Within r2SCAN meta-GGA, BaCa2Mg2Sn2 (#166) is found to have a bulk modulus of 33 GPa.